{"compound": "Bi1 Gd5 Pd2", "space_group": "I4/mcm, No. 140", "method": "r2SCAN", "maximum local magnetic moment [Bohr magnetons]": 7.39, "Js [T]": 2.13, "absolute spin polarisation at the Fermi level [%]": 40, "energy advantage of parallel spin alignment over the best alternative arrangement [meV per magnetic atom]": 22}
{"compound": "Ca5 Sn3 Sr1", "space_group": "Imm2, No. 44", "method": "r2SCAN", "formation energy with respect to competing phases [meV atom⁻¹]": 37}
{"compound": "Ag1 F3 Na1", "space_group": "C2/c, No. 15", "method": "r2SCAN", "density ρ [g/cm3]": 4.46, "formation energy with respect to competing phases [meV atom⁻¹]": 19, "cohesive energy [eV per atom]": 3.29}
{"compound": "C5H8N2Cl2", "space_group": "Cmcm, No. 63", "method": "r²SCAN+D4", "calculated smallest direct band-gap energy Eg,dir [eV]": 4.01}
{"compound": "Li3La3Tl2In", "space_group": "P-62m", "method": "r2SCAN", "density ρ [g/cm3]": 6.42, "formation energy with respect to competing phases [meV atom⁻¹]": 20, "cohesive energy [eV per atom]": 2.98, "electronic DOS g(EF) [per eV per atom]": 0.90}
{"compound": "Ag1 C2 K1", "space_group": "P4/mmm, No. 123", "method": "HSE06", "calculated energy gap [eV]": 3.32}
{"compound": "K2CN2 (potassium carbodiimide)", "space_group": "I4/mmm, No. 139", "method": "HSE06", "calculated energy gap [eV]": 4.20}
{"compound": "Bi1 Cs1 F6 Pb1", "space_group": "P-1, No. 2", "method": "r2SCAN", "ΔHf [eV per atom]": -2.66}
{"compound": "B1 Co1 Ni1", "space_group": "P4/mbm, No. 127", "method": "r2SCAN", "maximum local magnetic moment [Bohr magnetons]": 1.51, "absolute spin polarisation at the Fermi level [%]": 47}
{"compound": "Cl3 Ni1 Tl1", "space_group": "Pm-3m, No. 221", "system": "transition: Néel", "method": "r²SCAN+U+rVV10 fit to orders, Monte Carlo", "antiferromagnetic ordering temperature T_N by total-energy mapping [K]": 362, "measured": "Cl3 Ni1 Tl1 (P63/mmc): Néel temperature 13 K (magnetic susceptibility)"}
{"compound": "As2 Mo4 S11", "space_group": "P3, No. 143", "method": "r²SCAN+rVV10", "density ρ [g/cm3]": 3.92, "formation energy with respect to competing phases [meV atom⁻¹]": 36, "cohesive energy [eV per atom]": 4.48}
{"compound": "beta-copper(II) pyroarsenate", "method": "vdW-DF3-opt2", "density ρ [g/cm3]": 4.68, "formation energy with respect to competing phases [meV atom⁻¹]": 32, "measured": "Cu2As2O7 (monoclinic): density 4.67 g/cm³"}
{"compound": "Ba5 F4 Po3", "space_group": "P4/mmm, No. 123", "method": "HSE06", "calculated smallest direct band-gap energy Eg,dir [eV]": 2.17}
{"compound": "Ag4 Gd1 Mg2", "space_group": "I4/mmm, No. 139", "method": "r2SCAN", "calculated energy gap [eV]": 0.00}
{"compound": "Ni2 Sn1 Te1", "space_group": "P-6m2, No. 187", "method": "r2SCAN", "ΔHf [eV per atom]": -0.22}
{"compound": "Fe3 O8 Os1", "space_group": "Cmmm, No. 65", "method": "r²SCAN+U", "ΔHf [eV per atom]": -1.45}
{"compound": "ordered Cs0.5K0.5AuS2", "space_group": "P4/mbm, No. 127", "method": "r2SCAN", "volume per atom [Å3/atom]": 27.5}
{"compound": "Li2PtO2", "space_group": "Immm", "method": "r2SCAN", "density ρ [g/cm3]": 7.66, "formation energy with respect to competing phases [meV atom⁻¹]": 27, "cohesive energy [eV per atom]": 4.37}
{"compound": "Cs2 Hg3 Te4", "space_group": "Pbcn, No. 60", "method": "HSE06", "calculated smallest direct band-gap energy Eg,dir [eV]": 1.86}
{"compound": "Pb3BeO4", "space_group": "P63", "method": "HSE06", "calculated smallest direct band-gap energy Eg,dir [eV]": 3.70, "density ρ [g/cm3]": 7.89, "formation energy with respect to competing phases [meV atom⁻¹]": 22}
{"compound": "K2PH2", "space_group": "Cm", "method": "r2SCAN", "volume per atom [Å3/atom]": 24.9}
{"compound": "Co1 Rb2 S3", "space_group": "C2/m, No. 12", "system": "compare: mixture", "method": "PBEsol", "GGA-PBEsol bandgap Eg [eV]": 0.00}
{"compound": "Sc2Rh6B", "space_group": "Fm-3m", "method": "r2SCAN", "volume per atom [Å3/atom]": 14.0}
{"compound": "As1 Au2 K1", "space_group": "R-3m, No. 166", "method": "HSEsol", "volume per atom [Å3/atom]": 33.2}
{"compound": "Eu1 Ga2 H8", "space_group": "I-4, No. 82", "method": "r²SCAN+U, with Eu²⁺ and U = 5 eV", "bottom of the unoccupied 4f states (r2SCAN+U) [eV]": 11.2, "r2SCAN+U energy of the highest occupied 4f state [eV]": 0.8}
{"compound": "Cu1 Ge1 Tb1", "space_group": "P63mc, No. 186", "method": "r2SCAN", "K0 [GPa]": 88}
{"compound": "Ca1 Eu3 Sb3 Te1", "space_group": "Pm-3m, No. 221", "method": "r2SCAN", "density ρ [g/cm3]": 6.08, "formation energy with respect to competing phases [meV atom⁻¹]": 127, "cohesive energy [eV per atom]": 3.56, "electronic DOS g(EF) [per eV per atom]": 1.40}
{"compound": "Be14 Ni9 W6", "space_group": "Fm-3m, No. 225", "system": "NSP calculation", "method": "r2SCAN", "calculated energy gap [eV]": 0.00}
{"compound": "Zn5Te3S2", "space_group": "I-4m2", "method": "r2SCAN", "high-frequency dielectric constant ε∞ (r2SCAN)": 7.00}
{"compound": "H4 Mg2 Y3", "space_group": "I4/mmm, No. 139", "method": "r2SCAN", "magnetic moment [Bohr magnetons per atom]": 0.00}
{"compound": "F6 Fe1 Na1", "space_group": "R-3, No. 148", "method": "r²SCAN+U", "volume per atom [Å3/atom]": 13.1}
{"compound": "LaYCu2Ge2H2", "space_group": "P-3m1", "method": "r2SCAN", "volume per atom [Å3/atom]": 15.7}